DFT results

According to GGA-PBE, AuIrF8 in C2 has a largest atomic moment of 0.82 μB, a magnetisation of 0.13 T and a lead of parallel spins over the best other order of 0.0 meV per magnetic atom.
At the HSE06 level, Sm3Fe4ThO12 in Pm (remark: 4f moments left out) shows a largest atomic moment of 3.94 μB, a magnetisation of 0.03 T and a lead of parallel spins over the best other order of -58 meV per magnetic atom.